Computed values

When Na6CuAgO4 [R-3] is calculated with PBEsol+U (remark: doubtful: the cell and its end members may not have kept one structure), the Na3CuO2–Na3AgO2 mixing energy (R-3c endmembers as reference) is 3.319 meV/atom.